When spinel Co3Se4 (Fd-3m) is calculated with DFT-r2SCAN, the vibrational free energy at 50 K is 36 meV atom⁻¹, the vibrational free energy at 100 K is 34 meV atom⁻¹, the vibrational free energy at 200 K is 19 meV atom⁻¹, the vibrational free energy at 298 K is -7 meV atom⁻¹, the vibrational free energy at 600 K is -126 meV atom⁻¹ and the vibrational free energy at 1000 K is -345 meV atom⁻¹. When monoclinic MnSb2S4 (C2/m, No. 12) is calculated with r2SCAN+rVV10, the vibrational free energy at 50 K is 31 meV atom⁻¹, the vibrational free energy at 100 K is 27 meV atom⁻¹, the vibrational free energy at 200 K is 7 meV atom⁻¹, the vibrational free energy at 298 K is -24 meV atom⁻¹, the vibrational free energy at 600 K is -161 meV atom⁻¹ and the vibrational free energy at 1000 K is -402 meV atom⁻¹. When Rh2YGe2 (I4/mmm, No. 139) is calculated with DFT-r2SCAN, the vibrational free energy at 50 K is 31 meV atom⁻¹, the vibrational free energy at 100 K is 28 meV atom⁻¹, the vibrational free energy at 200 K is 10 meV atom⁻¹, the vibrational free energy at 298 K is -19 meV atom⁻¹, the vibrational free energy at 600 K is -151 meV atom⁻¹ and the vibrational free energy at 1000 K is -385 meV atom⁻¹. When Sb2Se (P-3m1, No. 164) is calculated with r2SCAN+rVV10, the vibrational free energy at 50 K is 17 meV atom⁻¹, the vibrational free energy at 100 K is 10 meV atom⁻¹, the vibrational free energy at 200 K is -20 meV atom⁻¹, the vibrational free energy at 298 K is -62 meV atom⁻¹, the vibrational free energy at 600 K is -235 meV atom⁻¹ and the vibrational free energy at 1000 K is -525 meV atom⁻¹. When lanthanum fluoride selenide (P63/mmc, No. 194) is calculated with DFT-r2SCAN, the vibrational free energy at 50 K is 31 meV atom⁻¹, the vibrational free energy at 100 K is 27 meV atom⁻¹, the vibrational free energy at 200 K is 8 meV atom⁻¹, the vibrational free energy at 298 K is -23 meV atom⁻¹, the vibrational free energy at 600 K is -158 meV atom⁻¹ and the vibrational free energy at 1000 K is -397 meV atom⁻¹. When BiScTe3 (R3m) is calculated with r2SCAN+rVV10, the vibrational free energy at 50 K is 19 meV atom⁻¹, the vibrational free energy at 100 K is 11 meV atom⁻¹, the vibrational free energy at 200 K is -18 meV atom⁻¹, the vibrational free energy at 298 K is -60 meV atom⁻¹, the vibrational free energy at 600 K is -230 meV atom⁻¹ and the vibrational free energy at 1000 K is -516 meV atom⁻¹. When Sc2ZnSe4 spinel is calculated with DFT-r2SCAN, the vibrational free energy at 50 K is 29 meV atom⁻¹, the vibrational free energy at 100 K is 25 meV atom⁻¹, the vibrational free energy at 200 K is 5 meV atom⁻¹, the vibrational free energy at 298 K is -26 meV atom⁻¹, the vibrational free energy at 600 K is -163 meV atom⁻¹ and the vibrational free energy at 1000 K is -406 meV atom⁻¹. When La3SbO7 (Cmcm, No. 63) is calculated with DFT-r2SCAN, the vibrational free energy at 50 K is 56 meV atom⁻¹, the vibrational free energy at 100 K is 54 meV atom⁻¹, the vibrational free energy at 200 K is 42 meV atom⁻¹, the vibrational free energy at 298 K is 22 meV atom⁻¹, the vibrational free energy at 600 K is -78 meV atom⁻¹ and the vibrational free energy at 1000 K is -267 meV atom⁻¹. When KNdPdO3 (C2/m) is calculated with DFT-r2SCAN, the vibrational free energy at 50 K is 49 meV atom⁻¹, the vibrational free energy at 100 K is 47 meV atom⁻¹, the vibrational free energy at 200 K is 34 meV atom⁻¹, the vibrational free energy at 298 K is 11 meV atom⁻¹, the vibrational free energy at 600 K is -96 meV atom⁻¹ and the vibrational free energy at 1000 K is -296 meV atom⁻¹. When Na2Sb2C2O4F6 (C2/c, No. 15) is calculated with DFT-r2SCAN, the vibrational free energy at 50 K is 72 meV atom⁻¹, the vibrational free energy at 100 K is 69 meV atom⁻¹, the vibrational free energy at 200 K is 56 meV atom⁻¹, the vibrational free energy at 298 K is 34 meV atom⁻¹, the vibrational free energy at 600 K is -67 meV atom⁻¹ and the vibrational free energy at 1000 K is -255 meV atom⁻¹. When LiNbO3-type ZnSnO3 (R3c) is calculated with DFT-r2SCAN, the vibrational free energy at 50 K is 64 meV atom⁻¹, the vibrational free energy at 100 K is 63 meV atom⁻¹, the vibrational free energy at 200 K is 53 meV atom⁻¹, the vibrational free energy at 298 K is 37 meV atom⁻¹, the vibrational free energy at 600 K is -51 meV atom⁻¹ and the vibrational free energy at 1000 K is -224 meV atom⁻¹. When barium metasilicate (C2/c, No. 15) is calculated with DFT-r2SCAN, the vibrational free energy at 50 K is 77 meV atom⁻¹, the vibrational free energy at 100 K is 75 meV atom⁻¹, the vibrational free energy at 200 K is 65 meV atom⁻¹, the vibrational free energy at 298 K is 47 meV atom⁻¹, the vibrational free energy at 600 K is -42 meV atom⁻¹ and the vibrational free energy at 1000 K is -212 meV atom⁻¹.